DFT results

According to PET-OMAD-S (machine-learned potential), Al2GaN3 (I4/mmm) has a bulk modulus of 252 GPa. According to PET-OMAD-S (machine-learned potential), SiGeO4 (I41md) has a bulk modulus of 253 GPa.